Calculated properties

* YCuSi in Pmmm, neutral Y vacancy (next to 4 Cu and 8 Si), 24-atom cell, from the pure elements: HSE06 (remark: doubtful: it includes the strain energy of another functional's geometry) defect formation enthalpy ΔHf 4.64 eV